Compound & Space group & Case & Method & Remark & Result \\
\hline
Y$_{2}$Ni$_{2}$Ga(100) & Immm, No. 71 & 6.2 Å film & MACE-MPA-0 (machine-learned potential) & - & surface energy 1.25 J/m² \\
Ca2CrTaO6 & C2/m & neutral Cr-on-Ca antisite, 40-atom cell, from the pure elements & SOGGA11 & not the ground state; doubtful: it includes the strain energy of another functional's geometry & formation energy 4.19 eV \\
Li$_{2}$V$_{2}$Os$_{2}$SnPb & P$\bar{4}$m2, No. 115 & - & RPA@r²SCAN & - & energy of mixing from LiVOsSn and LiVOsPb in the F-43m structure -0.734 meV/atom \\
Pb$_{4}$CdSTe$_{4}$ & C2/m, No. 12 & neutral Pb vacancy (next to 6 Te), 30-atom cell, from the pure elements & DFT (PBEsol) & - & formation energy 1.83 eV \\
LaZnAsN(11$\bar{2}$0) & P6$_{3}$mc, No. 186 & 10.0 Å film & hybrid DFT (HSE06) & - & calculated band gap 0.00 eV \\
Ti$_{2}$FePtSb$_{2}$ & I$\bar{4}$2d, No. 122 & - & MACE-MPA-0 (machine-learned potential) & - & bulk modulus 160 GPa \\
Pt$_{5}$Cu$_{2}$Ga(100) & Pbam, No. 55 & 13.4 Å film & HISS & - & calculated band gap 0.00 eV \\
CaPt2Au4 & I4/mmm & - & r²SCAN-L & - & calculated band gap 0.00 eV \\
Sc$_{3}$PdGe$_{3}$ & C2/m, No. 12 & - & hybrid DFT (HSE06) & doubtful: it includes the strain energy of another functional's geometry & formation energy -0.98 eV per atom \\
orthorhombic SSeTeZn$_{3}$ & No. 44 & (100)-oriented surface, t$_{film}$ = 8.1 Å & hybrid DFT (HSE06) & - & calculated band gap 2.45 eV \\
Ba$_{3}$Be$_{3}$AsP$_{2}$H$_{3}$ & R3, No. 146 & - & SevenNet-l3i5 (machine-learned potential) & - & volume 18.2 Å³ per atom \\
CuBO2 & I-42d & Al substituting for B, 1 in 10 & hybrid DFT (HSE06) & - & calculated widest gap near the Fermi level 2.615 eV; calculated gap between filled and empty levels 2.615 eV \\